First-principles data

| Crystal | Space group | Case | Functional | E_form [eV/atom] | observed |
|---|---|---|---|---|---|
| Sn3Au5Na2 | P-4m2, #115 | - | DFT (r2SCAN) | -0.21 | - |
| Pt2Sn3 | P63/mmc | - | DFT (r2SCAN) | -0.51 | - |
| SrCaYBiO6 | P-1 | - | DFT (r2SCAN) | -2.66 | - |
| BaSnSi3O9 | P-6c2 | - | DFT (LDA) | -2.98 | - |
| Sr3Nb2O7 | Cmcm | - | DFT (r2SCAN) | -3.07 | - |
| SmTiNi | P4/nmm | - | DFT (r2SCAN) | -0.30 | - |
| VTiSe4 | P2/m, #10 | - | r2SCAN+rVV10 | -1.07 | - |
| PbMgCa | Pnma, #62 | - | r2SCAN+rVV10 | -0.57 | - |
| chalcopyrite SnCdP2 | I-42d, #122 | - | hybrid DFT (HSE06) | -0.17 | formation enthalpy -89.8 kJ/mol, or -0.233 eV/atom |
| Mg15CuSi8O32 | C2/m, #12 | - | r2SCAN0 | -3.00 | - |
| BaSrSiS4 | P21/c | - | DFT (r2SCAN) | -1.85 | - |
| Ba2PdZn | R3m | - | r2SCAN+rVV10 | -0.43 | - |
| CdHg2Se3 | Cc, #9 | - | DFT (r2SCAN) | -0.42 | - |
| PdCu3Ga8 | P4/mmm | - | DFT (r2SCAN) | -0.17 | - |
| bcc Li | - | spin polarization neglected | r2SCAN+rVV10 | 0.00 | - |
| BiSn16B7F56 | Cm, #8 | spin polarization neglected | r2SCAN+rVV10 | -2.69 | - |
| Sc5TaC4 | Cm | - | r2SCAN+rVV10 | -0.42 | - |
| Sr2H2Te | I4/mmm, #139 | - | hybrid DFT (HSE06) | -1.14 | - |
| orthorhombic Sb2Se3 | Pnma | - | r2SCAN+D4 | -0.29 | formation enthalpy -128.7 kJ/mol, or -0.2668 eV/atom (298.15 K, weighted average of two determinations, calorimetry) |
| Cu2PbSiS4 | P3221, #154 | - | r2SCAN+rVV10 | -0.59 | - |
| Y4Sb3Se | Cmmm | - | r2SCAN+rVV10 | -1.58 | - |
| AlIn7Zn8P8S8 | R3m, #160 | - | B3LYP | -0.69 | - |
| Nb6OsPt | Pm-3 | - | DFT (r2SCAN) | -0.40 | - |
| Al16MnSr7Si16O64 | P-3, #147 | - | DFT (r2SCAN) | -3.21 | - |